Formula	System	Theory	Remark	Result
bare α-quartz SiO2(0001), closed by siloxane bridges	reaction AlMe3 → AlMe2* + Me* (dissociative adsorption), 1.44 nm² cell	rev-vdW-DF2//r2SCAN+rVV10	r2SCAN+rVV10 missed its lab check on barriers; may be largely strain	E<sub>a</sub> (from the adsorbed state) 2.02 eV; saddle-point energy relative to the reactant asymptote 1.52 eV; overall energy barrier (largest rise from any state to a subsequent one) 2.02 eV
hydroxylated anatase TiO<sub>2</sub>(001) with 4.7 terminal OH/nm²	reaction OH* + phenol → OPh* + H2O (surface group's replacement), 1.28 nm² cell	rev-vdW-DF2//r2SCAN+rVV10	not checked against measurements	activation barrier from the adsorbed state 0.61 eV; ΔE<sub>TS</sub> with reactants at infinite separation as reference -0.20 eV; E<sub>a</sub>,rev (from adsorbed products) 0.19 eV; overall activation energy, largest rise from any state to a later one, with desorption included 0.61 eV
amorphous InGaZnO4 with 6.9 OH per nm²	reaction O-H* + SnCl4 → O-SnCl3* + HCl (first ligand exchange), 1.16 nm² cell	rev-vdW-DF2//r2SCAN+rVV10	r2SCAN+rVV10 missed its lab check on barriers; a higher saddle may lie on the way; no saddle was found; one patch of a glass that a learned potential made; other bonds change too	E<sub>a</sub> (from the adsorbed state) 1.19 eV
GaAs (001) (clean, c(4x4) alpha phase)	reaction AsH2C(CH3)3(g) → AsHC(CH3)3* + H* (dissociative adsorption; AsHC(CH3)3 goes to the Ga atom and H to the As atom) at the two atoms of one dimer (bare Ga and bare As), the dimer is the middle one of its block, 1.28 nm² cell	HSE06-D3(BJ)//r2SCAN+rVV10	r2SCAN+rVV10 missed its lab check on barriers	activation barrier from the adsorbed state 1.35 eV; ΔE<sub>TS</sub> with reactants at infinite separation as reference -0.02 eV; reverse barrier height E<sub>b</sub>,rev 1.08 eV
Ge(100)-(2×1), with one H on each dimer atom	etch step (*Ge)2(*GeH)Ge• + CCl4(g) → (*Ge)2(*GeH)GeCl + CCl3(g) (the dangling bond taking Cl from CCl4), 1.28 nm² cell	HSE06-D3(BJ)//r2SCAN+rVV10 with a ωB97M-V cluster correction	r2SCAN+rVV10 missed its lab check on barriers; semilocal DFT tends to lower or remove radicals' barriers	energy barrier from the adsorbed reactants to the transition state 0.19 eV; saddle-point energy relative to the separated-reactant asymptote -0.12 eV; E<sub>a</sub>,rev (from adsorbed products) 0.99 eV; overall activation energy (maximum energy rise from any state to any later state, desorption included) 0.27 eV
adsorbate-free Co(0001)	reaction AlMe2* → AlMe* + Me* (further dissociation; following AlMe3 → AlMe2* + Me*; the grafted Al is bonded to three Co of the surface), 0.84 nm² cell	rev-vdW-DF2//r2SCAN+rVV10	not checked against measurements	forward barrier, highest climb from a minimum to a saddle point 0.09 eV; reverse barrier height E<sub>b</sub>,rev 0.53 eV
otherwise hydrogen-terminated diamond(110)	reaction H(g) + CH3* → CH2* + H2(g) (abstraction by a radical) at a surface C atom, a neighbouring C bears H, 1.07 nm² cell	ωB97M-V//r2SCAN+rVV10	r2SCAN+rVV10 missed its lab check on barriers	activation barrier from the adsorbed state 0.23 eV; ΔE<sub>TS</sub> with reactants at infinite separation as reference 0.29 eV; E<sub>a</sub>,rev (from adsorbed products) 0.74 eV; overall activation energy, largest rise from any state to a later one, with desorption included 0.29 eV
α-Al<sub>2</sub>O<sub>3</sub>(0001) slab with a fluorinated surface holding 10.2 F per nm²	ligand transfer F* + AlCl(CH3)2 → CH3* + AlFCl(CH3), which hands CH3 to a top Al atom (originally bonded to 2 O and 2 F; already with 2 CH3 in place of as many F), 1.37 nm² cell	rev-vdW-DF2//r2SCAN+rVV10	r2SCAN+rVV10 missed its lab check on barriers; a lower path may exist; the barrier may be largely the molecule's release from another site; the starting surface has a lower form	intrinsic activation energy (relative to the adsorbed reactant) 2.73 eV; saddle-point energy relative to the separated reactants 1.37 eV; reverse activation barrier relative to the adsorbed products 0.34 eV
clean GaN(10-10)	reaction N2H4(g) → NH2* + NH2* (dissociative adsorption; NH2 goes to the Ga atom and NH2 to the N atom) at two top atoms that face each other across a trough (bare Ga and bare N), 1.32 nm² cell	HSE06-D3(BJ)//r2SCAN+rVV10	r2SCAN+rVV10 missed its lab check on barriers	activation barrier from the adsorbed state 2.80 eV; ΔE<sub>TS</sub> with reactants at infinite separation as reference 0.70 eV; reverse barrier height E<sub>b</sub>,rev 2.29 eV
β-phase Si<sub>3</sub>N<sub>4</sub>(0001) at coverages of 6.0 NH<sub>2</sub> nm⁻² and 6.0 NH nm⁻²	reaction N-SiH(NMe2)2* + NH2 → N-SiH(NMe2)(NMeCH2)* + NH3 (hydrogen abstraction by a radical; following N-H* + SiH(NMe2)3 → N-SiH(NMe2)2* + HNMe2; the grafted Si is bonded to one NH of the surface), 1.50 nm² cell	HSE06-D3(BJ)//r2SCAN+rVV10 with a CCSD(T) cluster correction	not checked against measurements; a lower path may exist	E<sub>a</sub> (from the adsorbed state) 0.13 eV; saddle-point energy relative to the reactant asymptote 0.19 eV; activation barrier for the reverse reaction, starting from the adsorbed products 1.04 eV; overall activation energy (maximum energy increase from any state to any later state, including desorption) 0.19 eV
otherwise clean Si(001)-2×1, with its top layer of Ge	reaction SbH* → Sb* + H* (decomposition of an adsorbed fragment; the group's H moves to a surface Ge atom that is bonded to its site) bridging neighbouring atoms of two dimers in one row (Ge and Ge), 2.36 nm² cell	rev-vdW-DF2//r2SCAN+rVV10	r2SCAN+rVV10 missed its lab check on barriers; a state with two lone dangling bonds may have a lower, spin-polarized form	activation energy E<sub>a</sub> 0.46 eV; energy barrier in the reverse direction 0.75 eV
hydroxylated monoclinic ZrO2(-111), with 2.3 terminal OH, 2.3 bridging OH and 2.3 H2O per nm²	reaction O-H* + Sn(NMe2)4 → O-Sn(NMe2)3* + HNMe2 (first ligand exchange), 1.33 nm² cell	ωB97M-V//r2SCAN+rVV10	r2SCAN+rVV10 missed its lab check on barriers; a barrierless path may exist; a lower path may exist	activation barrier from the adsorbed state 0.15 eV; ΔE<sub>TS</sub> with reactants at infinite separation as reference -1.08 eV; E<sub>a</sub>,rev (from adsorbed products) 0.19 eV
hydroxyl-terminated hexagonal La<sub>2</sub>O<sub>3</sub>(0001) with a surface OH density of 10.0 nm⁻²	reaction O-H* + Ta(NMe2)5 → O-Ta(NMe2)4* + HNMe2 (first ligand exchange), 1.20 nm² cell	r2SCAN+rVV10	this method missed its lab check on barriers	activation barrier from the adsorbed state 0.26 eV; ΔE<sub>TS</sub> with reactants at infinite separation as reference -1.04 eV; E<sub>a</sub>,rev (from adsorbed products) 0.98 eV; overall activation energy, largest rise from any state to a later one, with desorption included 0.34 eV
unmodified (001) face of monoclinic-phase HfO<sub>2</sub>	etch step *HfCl2 + HCl(g) → *HfCl2-Cl + H (on 1 O), where Cl is shared with Hf (HCl splitting its H-Cl bond; once the site has reacted with 2 HCl), 1.06 nm² cell	r2SCAN+rVV10	not checked against measurements; no saddle was found; the surface is metastable, as it has a lower form	ΔE‡ relative to the initial state 0.00 eV
bare WO<sub>3</sub>(001) slab of the monoclinic polymorph	reaction MeOH → OMe* + H* (dissociative adsorption), 1.08 nm² cell	ωB97M-V//r2SCAN+rVV10	r2SCAN+rVV10 missed its lab check on barriers; the saddle may be that of another motion	activation barrier from the adsorbed state 1.27 eV; ΔE<sub>TS</sub> with reactants at infinite separation as reference -0.05 eV; reverse barrier height E<sub>b</sub>,rev 0.03 eV
Al<sub>0.5</sub>Ga<sub>0.5</sub>N(0001) that is otherwise H-covered	reaction CH3* + H* → CH4(g) (recombinative desorption) at two neighbouring top atoms (Ga-CH3 and Ga-H), H on three top atoms in four, 1.02 nm² cell	HSE06-D3(BJ)//r2SCAN+rVV10	r2SCAN+rVV10 missed its lab check on barriers; one random arrangement of the alloy	activation energy E<sub>a</sub> 2.53 eV; activation barrier for the reverse reaction, starting from the adsorbed products 0.47 eV
bare GaP(110)	etch step (*P)2(*PH)GaBr → the surface without it + GaBr(g) (GaBr leaving; once the site has reacted with 1 HBr), 1.25 nm² cell	RPBE//r2SCAN+rVV10	not checked against measurements; a spin crossing wasn't calculated; a structure isn't fully relaxed; it's only for a move to another site; its electronic state is in doubt; the saddle may be that of another motion	activation energy barrier 2.59 eV; reverse activation barrier relative to the adsorbed products 1.26 eV
otherwise clean (110)-oriented InSb surface	reaction C2H5* + H* → C2H6(g) (recombinative desorption) at two bonded surface atoms (In-C2H5 and Sb-H), 1.80 nm² cell	rev-vdW-DF2//r2SCAN+rVV10	r2SCAN+rVV10 missed its lab check on barriers	barrier height 1.16 eV; E<sub>a</sub>,rev (from adsorbed products) 2.12 eV
hydroxylated rutile-SnO<sub>2</sub>(110) carrying 4.7 terminal OH nm⁻² and 4.7 bridging OH nm⁻²	reaction O-H* + In(acac)3 → O-In(acac)2* + Hacac (first ligand exchange), 1.29 nm² cell	HSE06-D3(BJ)//r2SCAN+rVV10	r2SCAN+rVV10 missed its lab check on barriers; crowded by its periodic images; sensitive to the slab's thickness; the saddle may be that of another motion	activation barrier from the adsorbed state 0.21 eV; ΔE<sub>TS</sub> with reactants at infinite separation as reference -1.37 eV; reverse activation energy from an intermediate 0.20 eV
a-SiOC (9 at.% C, H-free, Si<sub>42</sub>C<sub>10</sub>O<sub>64</sub> supercell)	reaction Si-O + HBr → Si-Br + H-O of one molecule with one Si-O bond, at the bond with the lowest transition state found	r2SCAN+rVV10	barely checked against measurements; the glass is a bond-switching model; probably about 0.2 eV too low, to judge by coupled cluster on molecules	ΔE‡ relative to the molecule's lowest minimum beside the bond 0.52 eV
bare CuO(111)	ligand transfer O* + SF4 → O-SF3* + F*, which hands F to a top Cu atom (originally bonded to 3 O), 1.39 nm² cell	r2SCAN+rVV10	not checked against measurements; no saddle was found; r2SCAN+rVV10 distorts this crystal's cell	ΔE‡ relative to the initial state 0.00 eV
amorphous SiBCN with 8% H (modelled as Si28B24N54C8H10)	reaction Si-C + CH3OH → Si-OCH3 + H-C of one molecule with one Si-C bond, at one 1.82 Å bond picked for a low transition state, with the attacked Si bonded to 3 N and 1 C, and the leaving C to 1 B and 2 Si at angles of 106° and 133° to the bond	rev-vdW-DF2 on r2SCAN+rVV10 geometries	barely checked against measurements; the glass is a bond-switching model; other bonds change too; this glass's gap and easiest reactions may be those of defects; probably about 0.2 eV too low, to judge by coupled cluster on molecules; the attacked bond doesn't fully break	ΔE‡ relative to the molecule's lowest minimum beside the bond 0.67 eV
clean β-Ga<sub>2</sub>O<sub>3</sub>(010)	ligand transfer O* + NbCl5 → O-NbCl4* + Cl*, which hands Cl to a top Ga atom (originally bonded to 3 O), 1.37 nm² cell	RPBE//r2SCAN+rVV10	not checked against measurements; a barrierless path may exist; a higher saddle may lie on the way; the surface is metastable, as it has a lower form	intrinsic activation energy (relative to the adsorbed reactant) 0.06 eV; saddle-point energy relative to the separated reactants -1.34 eV
bare Ag(111)	reaction H2O → OH* + H* (dissociative adsorption), 1.15 nm² cell	r2SCAN+rVV10	this method missed its lab check on barriers	activation barrier from the adsorbed state 1.65 eV; ΔE<sub>TS</sub> with reactants at infinite separation as reference 1.30 eV; reverse barrier height E<sub>b</sub>,rev 0.48 eV; overall energy barrier (largest rise from any state to a later one) 1.65 eV
AlN(10-10) passivated with one NH<sub>2</sub> group per top-layer Al and one H atom per top-layer N	reaction N-H* + AlH3(NEtMe2) → N-AlH2(NEtMe2)* + H2 (first ligand exchange), 0.93 nm² cell	r2SCAN+rVV10	this method missed its lab check on barriers; a higher saddle may lie on the way	E<sub>a</sub> (from the adsorbed state) 0.82 eV; saddle-point energy relative to the reactant asymptote -0.19 eV; activation barrier for the reverse reaction, starting from the adsorbed products 0.88 eV
Si(100)-(2×1), with one H on each dimer atom	etch step (*Si)2(*SiH)Si• + IF5(g) → (*Si)2(*SiH)SiF + IF4(g) (the dangling bond taking F from IF5), 1.18 nm² cell	HSE06-D3(BJ)//r2SCAN+rVV10 with a ωB97M-V cluster correction	r2SCAN+rVV10 missed its lab check on barriers; semilocal DFT tends to lower or remove radicals' barriers	energy barrier from the adsorbed reactants to the transition state 0.41 eV; saddle-point energy relative to the separated-reactant asymptote 0.05 eV
hydroxylated (111) surface of bixbyite-type In<sub>2</sub>O<sub>3</sub>, bearing 3.4 bridging OH groups per square nanometre	reaction O-H* + O-InCl2* → (O)2InCl* + HCl (later ligand exchange; following O-H* + InCl3 → O-InCl2* + HCl; the grafted In is bonded to one O and one OH of the surface), 1.78 nm² cell	RPBE//r2SCAN+rVV10	r2SCAN+rVV10 missed its lab check on barriers	barrier height 2.32 eV; barrier of the reverse reaction, largest rise from a local minimum to a saddle point 0.16 eV; overall activation energy, largest rise from any state to a later one, with desorption included 2.32 eV
clean α-MoO<sub>3</sub>(010)	ligand transfer O* + POCl3 → O-POCl2* + Cl*, which hands Cl to a top Mo atom (originally bonded to 6 O), 1.29 nm² cell	ωB97M-V//r2SCAN+rVV10	not checked against measurements; the slab may be too thin	intrinsic activation energy (relative to the adsorbed reactant) 2.47 eV; saddle-point energy relative to the separated reactants 1.92 eV; transition-state energy relative to the final state, E<sub>TS</sub> − E<sub>FS</sub> 1.53 eV; overall barrier (largest rise from any state to a later one) 2.47 eV
OH-containing amorphous SiO<sub>2</sub> (OH/Si molar ratio 1/6, cell composition Si<sub>36</sub>O<sub>75</sub>H<sub>6</sub>)	reaction Si-OH + CH3OH → Si-OCH3 + H2O of one molecule with one Si-OH bond, at one 1.61 Å bond picked for a low transition state, with the attacked Si bonded to 4 O, and the leaving O to 1 H and 1 Si at an angle of 121° to the bond	rev-vdW-DF2 on r2SCAN+rVV10 geometries	barely checked against measurements; the glass is a bond-switching model; probably about 0.2 eV too low, to judge by coupled cluster on molecules; the highest of 2 saddles	ΔE‡ relative to the molecule's lowest minimum beside the bond 1.14 eV
(111)-oriented bixbyite Y<sub>2</sub>O<sub>3</sub> with a clean surface	ligand transfer O* + PCl3 → O-PCl2* + Cl*, which hands Cl to a top Y atom (originally bonded to 5 O), 1.94 nm² cell	RPBE//r2SCAN+rVV10	not checked against measurements; a barrierless path may exist; a lower path may exist; the ligand ends on another atom	intrinsic activation energy (relative to the adsorbed reactant) 0.16 eV; saddle-point energy relative to the separated reactants 0.25 eV; transition-state energy relative to the final state, E<sub>TS</sub> − E<sub>FS</sub> 2.53 eV; overall barrier (largest rise from any state to a later one) 0.25 eV
glassy Y<sub>2</sub>Si<sub>2</sub>O<sub>7</sub>	reaction Si-O + NH3 → Si-NH2 + H-O of one molecule with one Si-O bond, at one 1.67 Å bond picked as typical, with the attacked Si bonded to 4 O, and the leaving O to 2 Si at an angle of 123° to the bond	rev-vdW-DF2 on r2SCAN+rVV10 geometries	barely checked against measurements; a learned potential made the glass; other bonds change too; probably about 0.2 eV too low, to judge by coupled cluster on molecules; the search is unsure in glasses with a metal; includes the molecule's move from another atom, where it may react more easily	ΔE‡ relative to the molecule's lowest minimum beside the bond 0.42 eV
pristine InP(110) surface	etch step SF4(g) → 2 F (each on 1 In) + SF2 (on 1 P) (SF4 breaking its S-F bond), 1.47 nm² cell	r2SCAN+rVV10	not checked against measurements; the saddle may be that of another motion	ΔE‡ relative to the initial state 0.09 eV; saddle-point energy relative to the separated reactants -0.78 eV; transition-state energy relative to the final state, E<sub>TS</sub> − E<sub>FS</sub> 0.82 eV